Calculated properties

tetragonal Hf₄Si₄TeS₃ [I4mm]
functional: PET-OMat-S (machine-learned potential)
remark: doubtful: it relaxed to a cell whose proportions differ from the given one's by over 8%
average volume per atom: 19.5 Å³ per atom

monoclinic K₂ScSbTe₄ [P2/m]
functional: r2SCAN
a-axis lattice constant: 7.675 Å
b lattice parameter: 4.390 Å
c-axis lattice parameter: 8.516 Å